When a H(i) center in ZrPtGa (#62) is calculated with r2SCAN meta-GGA, the E_bind (single H interstitial) is 0.08 eV, the relaxation volume Ω_rel of an interstitial hydrogen atom is 1.9 Å^3 and the ΔM_tot of the cell on adding one H atom is 0.00 Bohr magnetons.
We ran r2SCAN meta-GGA on a H(i) center in TbNi2P2 (#139) (remark: 4f moments left out) and found that its E_bind (single H interstitial) is -1.19 eV, its relaxation volume Ω_rel of an interstitial hydrogen atom is 4.0 Å^3 and its ΔM_tot of the cell on adding one H atom is 0.00 Bohr magnetons.
We ran r2SCAN meta-GGA on a H(i) center in Tb5Ni2Sb (#140) (remark: 4f moments left out) and found that its E_bind (single H interstitial) is 1.07 eV, its relaxation volume Ω_rel of an interstitial hydrogen atom is 1.8 Å^3 and its ΔM_tot of the cell on adding one H atom is 0.00 Bohr magnetons.
When a H(i) center in hexagonal rhenium diboride (#194) is calculated with r2SCAN meta-GGA, the E_bind (single H interstitial) is -1.09 eV, the relaxation volume Ω_rel of an interstitial hydrogen atom is 2.6 Å^3 and the ΔM_tot of the cell on adding one H atom is 0.00 Bohr magnetons.
When interstitial H in Sc2Ni2Sn (P4/mbm) is calculated with r2SCAN meta-GGA, the E_bind (single H interstitial) is 0.57 eV, the relaxation volume Ω_rel of an interstitial hydrogen atom is 1.8 Å^3 and the ΔM_tot of the cell on adding one H atom is 0.00 Bohr magnetons.
When interstitial H in CaAlB3O7 (Cmme) is calculated with r2SCAN meta-GGA, the E_bind (single H interstitial) is -2.69 eV, the relaxation volume Ω_rel of an interstitial hydrogen atom is 1.6 Å^3 and the ΔM_tot of the cell on adding one H atom is 1 Bohr magnetons.
We ran r2SCAN meta-GGA on a H(i) center in TcFeAl4 (#22) and found that its E_bind (single H interstitial) is -0.23 eV, its relaxation volume Ω_rel of an interstitial hydrogen atom is 0.8 Å^3 and its ΔM_tot of the cell on adding one H atom is -1 Bohr magnetons.
When a H(i) center in Cu11Mg3Al19Te37 (#1) is calculated with r2SCAN meta-GGA, the E_bind (single H interstitial) is -1.01 eV, the relaxation volume Ω_rel of an interstitial hydrogen atom is 6.4 Å^3 and the ΔM_tot of the cell on adding one H atom is 0.00 Bohr magnetons.
When a H(i) center in ThCr2Si2-type ScCo2Si2 is calculated with r2SCAN meta-GGA, the E_bind (single H interstitial) is -0.41 eV, the relaxation volume Ω_rel of an interstitial hydrogen atom is 1.8 Å^3 and the ΔM_tot of the cell on adding one H atom is 0.00 Bohr magnetons.
When a H(i) center in Dy2Pd2Cd (#127) is calculated with r2SCAN meta-GGA (remark: 4f moments left out), the E_bind (single H interstitial) is 0.17 eV, the relaxation volume Ω_rel of an interstitial hydrogen atom is 3.1 Å^3 and the ΔM_tot of the cell on adding one H atom is 0.00 Bohr magnetons.
When interstitial H in BaSrAl6 (Amm2) is calculated with BEEF-vdW, the E_bind (single H interstitial) is 0.35 eV, the relaxation volume Ω_rel of an interstitial hydrogen atom is -0.8 Å^3 and the ΔM_tot of the cell on adding one H atom is 0.00 Bohr magnetons.
We ran r2SCAN meta-GGA on a H(i) center in Ni3Al2Si (#19) and found that its E_bind (single H interstitial) is -0.88 eV, its relaxation volume Ω_rel of an interstitial hydrogen atom is 3.0 Å^3 and its ΔM_tot of the cell on adding one H atom is 0.00 Bohr magnetons.
When a H(i) center in LuHfCu4 (#123) is calculated with r2SCAN meta-GGA, the E_bind (single H interstitial) is 0.32 eV and the relaxation volume Ω_rel of an interstitial hydrogen atom is 1.5 Å^3.
We ran r2SCAN meta-GGA on a H(i) center in CaHfO3 (calcium hafnate) (#63) and found that its E_bind (single H interstitial) is -2.04 eV, its relaxation volume Ω_rel of an interstitial hydrogen atom is 2.7 Å^3 and its ΔM_tot of the cell on adding one H atom is 0.00 Bohr magnetons.
When a H(i) center in Tm5Pd2Pb (#140) is calculated with r2SCAN meta-GGA (remark: 4f moments left out), the E_bind (single H interstitial) is 1.22 eV, the relaxation volume Ω_rel of an interstitial hydrogen atom is -1.1 Å^3 and the ΔM_tot of the cell on adding one H atom is 0.00 Bohr magnetons.
When a H(i) center in Ni4Al3Si (#146) is calculated with r2SCAN meta-GGA, the E_bind (single H interstitial) is -0.81 eV, the relaxation volume Ω_rel of an interstitial hydrogen atom is 3.1 Å^3 and the ΔM_tot of the cell on adding one H atom is 0.00 Bohr magnetons.
When a H(i) center in Sr5Al9 (#166) is calculated with r2SCAN meta-GGA, the E_bind (single H interstitial) is 0.09 eV, the relaxation volume Ω_rel of an interstitial hydrogen atom is 0.2 Å^3 and the ΔM_tot of the cell on adding one H atom is 0.00 Bohr magnetons.
When interstitial H in CaYNi4 (F-43m) is calculated with DFT (PBE), the E_bind (single H interstitial) is 0.35 eV, the relaxation volume Ω_rel of an interstitial hydrogen atom is 4.9 Å^3 and the ΔM_tot of the cell on adding one H atom is 0.00 Bohr magnetons.
We ran DFT (PBEsol) on a H(i) center in ReOs3B4 (#187) and found that its E_bind (single H interstitial) is -1.05 eV, its relaxation volume Ω_rel of an interstitial hydrogen atom is 2.5 Å^3 and its ΔM_tot of the cell on adding one H atom is 0.00 Bohr magnetons.
When a H(i) center in ZrSi2 (zirconium disilicide) (#63) is calculated with r2SCAN meta-GGA, the E_bind (single H interstitial) is -0.98 eV, the relaxation volume Ω_rel of an interstitial hydrogen atom is 3.1 Å^3 and the ΔM_tot of the cell on adding one H atom is 0.00 Bohr magnetons.
When interstitial H in PaIr3B2 (P6/mmm) is calculated with r2SCAN meta-GGA, the E_bind (single H interstitial) is -0.92 eV, the relaxation volume Ω_rel of an interstitial hydrogen atom is 2.7 Å^3 and the ΔM_tot of the cell on adding one H atom is -0.48 Bohr magnetons.
We ran BEEF-vdW on interstitial H in Hf2CoGa8 (P4/mmm) and found that its E_bind (single H interstitial) is -0.89 eV, its relaxation volume Ω_rel of an interstitial hydrogen atom is 3.3 Å^3 and its ΔM_tot of the cell on adding one H atom is 0.00 Bohr magnetons.
When a H(i) center in CaMgPd6 (#123) is calculated with r2SCAN meta-GGA, the E_bind (single H interstitial) is 0.49 eV, the relaxation volume Ω_rel of an interstitial hydrogen atom is 2.2 Å^3 and the ΔM_tot of the cell on adding one H atom is 0.00 Bohr magnetons.
We ran r2SCAN meta-GGA on interstitial H in MnP-type PtGe (Pnma) and found that its E_bind (single H interstitial) is -1.18 eV, its relaxation volume Ω_rel of an interstitial hydrogen atom is 8.9 Å^3 and its ΔM_tot of the cell on adding one H atom is 0.00 Bohr magnetons.
We ran r2SCAN meta-GGA on interstitial H in Ni3Ga4 (P4/mmm) and found that its E_bind (single H interstitial) is -0.45 eV, its relaxation volume Ω_rel of an interstitial hydrogen atom is 2.5 Å^3 and its ΔM_tot of the cell on adding one H atom is 0.00 Bohr magnetons.
When a H(i) center in PrHoAl4 (#216) is calculated with r2SCAN meta-GGA (remark: 4f moments left out), the E_bind (single H interstitial) is -0.11 eV, the relaxation volume Ω_rel of an interstitial hydrogen atom is 3.3 Å^3 and the ΔM_tot of the cell on adding one H atom is 0.00 Bohr magnetons.
We ran r2SCAN meta-GGA on a H(i) center in MgRh2Ge (#225) and found that its E_bind (single H interstitial) is -0.95 eV, its relaxation volume Ω_rel of an interstitial hydrogen atom is 5.7 Å^3 and its ΔM_tot of the cell on adding one H atom is 0.00 Bohr magnetons.
When a H(i) center in GdCrGe3 (#194) is calculated with r2SCAN meta-GGA, the E_bind (single H interstitial) is -1.03 eV, the relaxation volume Ω_rel of an interstitial hydrogen atom is 4.7 Å^3 and the ΔM_tot of the cell on adding one H atom is 0.54 Bohr magnetons.
When a H(i) center in Ra3Pd8 (#12) is calculated with BEEF-vdW, the E_bind (single H interstitial) is 0.13 eV, the relaxation volume Ω_rel of an interstitial hydrogen atom is 6.3 Å^3 and the ΔM_tot of the cell on adding one H atom is 0.00 Bohr magnetons.
When a H(i) center in SrCu5 (#63) is calculated with r2SCAN meta-GGA, the E_bind (single H interstitial) is 0.35 eV, the relaxation volume Ω_rel of an interstitial hydrogen atom is 1.3 Å^3 and the ΔM_tot of the cell on adding one H atom is 0.00 Bohr magnetons.
We ran r2SCAN meta-GGA on a H(i) center in ThIr2Si2 (#139) and found that its E_bind (single H interstitial) is -0.67 eV, its relaxation volume Ω_rel of an interstitial hydrogen atom is 2.1 Å^3 and its ΔM_tot of the cell on adding one H atom is 0.00 Bohr magnetons.
We ran r2SCAN meta-GGA on interstitial H in TmPdIn (P-62m) (remark: 4f moments left out) and found that its E_bind (single H interstitial) is 0.38 eV, its relaxation volume Ω_rel of an interstitial hydrogen atom is 3.9 Å^3 and its ΔM_tot of the cell on adding one H atom is 0.00 Bohr magnetons.